1. barium calcium iron oxide Ba2CaFeO6 (space group Fm-3m): r2SCAN+U elastic shear modulus 62.0 GPa, tensile modulus 158 GPa, Poisson ratio 0.28, crystallographic density Dx 5.55 g/cm^3, bulk modulus 118 GPa, Ranganathan–Ostoja-Starzewski anisotropy index 0.15